According to MACE-MPA-0 (machine-learned potential), Nb2Se5 in I4/mmm has a lowest q = 0 optical phonon frequency ν_opt (minus sign if imaginary) of -48.72 1/cm. At the PBE level, a 2D slab of W3S4Se2 (-3% uniaxial strain along a shortest lattice vector) shows a calculated band gap E_g of 1.8 eV. According to LDA, a sheet of ZrSnTe4 (+2.4% uniaxial strain along a shortest lattice vector) has a mean density of states in a window of roughly ±0.2 eV centred on E_F of 0.338 states/eV per atom, a strain energy per atom of 3.552 meV per atom and a 2D uniaxial stress σ (positive in tension) of 1.075 N/m. According to PBE, Nb7WCN5 in Amm2, no. 38 has a formation energy from the elements of -0.8 eV/atom.